- HZO (Pc, #7), Sr_Hf-W_Hf complex, polar orthorhombic phase, Hf and Zr in alternate (001) planes, charge -2, spin 1, about C1 symmetry, nucleus: Zr with 7 O at 2.04 to 2.25 Å, 3.43 Å from the atom with the most spin: HSE (remark: hardly checked against measurements for such a metal; the isotropic part lacks core polarization) axial ⁹¹Zr hyperfine coupling b (A∥ = a + 2b) 0.28 MHz
- monoclinic zirconium oxide (P21/c, #14), F_O-Hf_Zr complex, charge 0, spin 1/2, on the O site with 3 Zr at a mean 2.09 Å, about C1 symmetry, nucleus: Zr with 7 O at 2.07 to 2.26 Å, 3.39 Å from the atom with the most spin: PBEsol on HSE06 geometries (remark: hardly checked against measurements for such a metal; the orbital term is left out, and may be large; the isotropic part lacks core polarization) axial ⁹¹Zr hyperfine coupling b (A∥ = a + 2b) 1.43 MHz